Computed values

MgPdTe (Pnma) by DFT (r2SCAN) -> volume per atom 21 Å3/atom